In2B4N5As [Cm] by rVV10 (remark: doubtful) → density of states within about 0.4 eV of the Fermi level 0.122 states/eV per atom